Crystal & Space group & System & Method & Remark & Surface energy [J/m^2] \\
\hline
RuHfSi & Ima2, orthorhombic & (101) face & r2SCAN & - & 2.20 \\
Ni$_7$GeSi$_{16}$ & Fm$\bar{3}$m, cubic & (331) face, no spin & r2SCAN & - & 1.00 \\
alpha-PbO2-type GeO2 & Pbcn & (001) surface & r2SCAN & - & 1.53 \\
Zr10Ga3Sb3 & P-62m & (10-10) surface & r2SCAN & - & 1.60 \\
InMg$_7$Bi$_{16}$O$_{48}$ & Fmmm, orthorhombic & (010) face & r2SCAN & - & 1.01 \\
RhBi$_{24}$Sb$_7$S$_{48}$ & P1, triclinic & (1$\bar{1}$1) face & r2SCAN+rVV10 & - & 0.43 \\
Zn$_3$LaSi & I4mm, tetragonal & (112) face & r2SCAN & - & 1.16 \\
Zr$_3$HfO & Pm$\bar{3}$m, cubic & (310) face & r2SCAN+rVV10 & - & 2.18 \\
Cu$_3$Pt$_2$Lu & P6/mmm, hexagonal & (11$\bar{2}$0) face & r2SCAN+rVV10 & - & 1.97 \\
CdIn2GeAs4 & I-42m & (211) surface & r2SCAN & - & 0.65 \\
MgZn4Te5 & I-4 & (100) surface & r2SCAN & - & 0.40 \\
UPd2Al3 & P6/mmm & (21-31) surface & r2SCAN & - & 1.69 \\
In$_2$Ag$_2$GeSe$_6$ & Cc, monoclinic & (11$\bar{1}$) face & r2SCAN+rVV10 & - & 0.42 \\
GaLaTeO$_6$ & P$\bar{3}$1c, trigonal & (11$\bar{2}$4) face & r2SCAN & - & 1.21 \\
Rh2TaGa & I4/mmm & (213) surface & r2SCAN & - & 2.27 \\
CrCoPt2 & P4/mmm & (110) surface & r2SCAN & - & 2.27 \\
NiPrSi$_2$ & Cmcm, orthorhombic & (001) face, no spin & PBEsol & - & 1.53 \\
BiLiS$_2$ & R$\bar{3}$m, rhombohedral & (10$\bar{1}$7) face & r2SCAN & - & 0.32 \\
Ag2CO3 & P31c & (10-10) surface & r2SCAN & - & 0.58 \\
Zn16Si16Sb31P & C2 & (100) surface & r2SCAN & may be polar & 0.73 \\
B1 CdTe & - & (100) face & r2SCAN+rVV10 & - & 0.38 \\
Ga$_5$Cu$_{12}$Dy$_2$ & R$\bar{3}$m, rhombohedral & (0001) face & r2SCAN & - & 1.45 \\
Ta$_3$YO$_9$ & P2$_1$/m, monoclinic & (10$\bar{2}$) face & r2SCAN & - & 0.91 \\
RuIn$_{31}$Te$_{16}$S$_{32}$ & Cm, monoclinic & (110) face & r2SCAN+rVV10 & may be polar & 0.53 \\
AlInAg$_2$Te$_2$Se$_2$ & C2, monoclinic & (11$\bar{1}$) face & r2SCAN+rVV10 & - & 0.43 \\
InAg$_5$Ba & I$\bar{4}$m2, tetragonal & (301) face & r2SCAN & - & 0.72 \\
Mo7Cr & R-3m & (01-11) surface & r2SCAN & - & 3.19 \\
PbIn$_2$ZnP$_4$ & I$\bar{4}$2m, tetragonal & (105) face & r2SCAN & perhaps lowered by a distortion & 0.76 \\
CdTl$_2$Br$_2$Cl$_2$ & I4/mmm, tetragonal & (211) face & r2SCAN+rVV10 & - & 0.27 \\
ScZr2Sb & P42/mmc & (102) surface & PBEsol & - & 1.42 \\
TlKGeTe$_5$ & I4/mcm, tetragonal & (112) face & r2SCAN+rVV10 & - & 0.39 \\
Ba$_2$GeSb$_2$ & P2$_1$/c, monoclinic & (22$\bar{1}$) face & r2SCAN+rVV10 & - & 0.55 \\